Calculated properties

With LDA on r2SCAN+rVV10 geometries, we obtain for a P4mm BaTiO₃(001) slab between two RuO₂-terminated SrRuO₃(001) electrodes held at the same potential (17 cation planes thick, ending in BaO, cubic perovskite SrRuO3 strained to fit the film, abrupt single-domain model, with Pb in place of all the outermost cations at its top interface, polarized away from the top interface) (remark: not checked against measurements; a band edge is near the Fermi level in r2SCAN+rVV10, so carriers may spill into the film) an electric field across the film thickness (negative when opposing the polarisation) of -1.9 MV/cm.

Calculations on the reaction Si-O + HF → Si-F + H-O of one molecule with one Si-O bond in methyl-terminated OSG (SiCOH) with Me/Si ≈ 0.67 (Si₂₇C₁₈O₄₅H₅₄ cell) (at one 1.64 Å bond picked for a low product, with the attacked Si bonded to 3 O and 1 C, and the leaving O to 2 Si at an angle of 134° to the bond) with transition-state theory on r2SCAN+rVV10 (remark: not checked against measurements; the glass is a bond-switching model; may be several orders of magnitude too high; no tunnelling or back reaction) yield a decadic logarithm of the rate coefficient in s⁻¹ for a molecule in the site neighbouring the bond at 25 °C of -6.4 and a common logarithm of the rate per bond in s⁻¹ at sorption equilibrium with 1 bar of gas at 25 °C of -7.2.

Calculations on substitutional Ag on the Ga site in corundum-type gallium(III) oxide with r2SCAN meta-GGA yield a r_min(Ag–O), charge state q = +2 of 2.01 angstrom, a distance of the Ag atom from the lattice site, charge +2 of 0.16 angstrom, a r_min(Ag–O), charge state q = +1 of 2.02 angstrom, a distance of the Ag atom from the lattice site, charge +1 of 0.09 angstrom, a r_min(Ag–O), charge state q = 0 of 2.09 angstrom and a distance of the Ag atom from the lattice site, charge 0 of 0.02 angstrom.

Calculations on the Sc–H complex (Sc_Hf–Hᵢ) in monoclinic ordered Hf₀.₅Zr₀.₅O₂ in No. 7 (polar orthorhombic phase, Hf and Zr in alternate (001) planes, charge 0, C1 symmetry, local vibrational mode: the highest of 3, mainly a stretch of O-H) with HSE06 at r2SCAN's lattice yield a harmonic vibrational frequency of 3691 1/cm.